Simulation summary

Calculations on VFeSr₂O₆ (P4/mmm, No. 123) with GGA-PBEsol yield a unit-cell edge length a of 3.822 Å, a cell parameter along the c axis of 7.613 Å, a theoretical density of 5.645 g cm⁻³ and a mean nearest-neighbor separation of 2.042 Å.
With PBE+U, we obtain for HgV₄O₁₀ (C2/m, No. 12) a unit-cell edge length a of 23.02 Å, a lattice constant b of 3.691 Å, a cell parameter along the c axis of 9.873 Å and a conventional-cell β of 93.10 deg.
Calculations on In₂Tl₂Ni₄Nd (P6₃/mmc, No. 194) with GGA-PBE yield a unit-cell edge length a of 4.518 Å and a cell parameter along the c axis of 19.34 Å.
With PBE+U, we obtain for MnAg₃Li₂F₈ (P1, No. 1) a unit-cell edge length a of 5.971 Å, a lattice constant b of 6.061 Å and a cell parameter along the c axis of 6.877 Å.
With GGA-PBEsol, we obtain for Al₂Ga₂PSb₃ (R3m, No. 160) a unit-cell edge length a of 4.232 Å, a cell parameter along the c axis of 41.48 Å, a theoretical density of 4.567 g cm⁻³ and a mean nearest-neighbor separation of 2.546 Å.
With GGA-PBE, we obtain for Mn5In3B (P63/mcm) a unit-cell edge length a of 7.850 Å and a cell parameter along the c axis of 5.243 Å.
Calculations on AlInSc₂N₄ (P2/m, No. 10) with GGA-PBE yield a unit-cell edge length a of 5.399 Å, a lattice constant b of 3.184 Å, a cell parameter along the c axis of 5.513 Å, a theoretical density of 5.350 g cm⁻³, a mean nearest-neighbor separation of 2.195 Å and a conventional-cell β of 109.6 deg.
With PBE+U, we obtain for Co₁₂EuC₆ (R3̄m, No. 166) a unit-cell edge length a of 9.332 Å and a cell parameter along the c axis of 7.321 Å.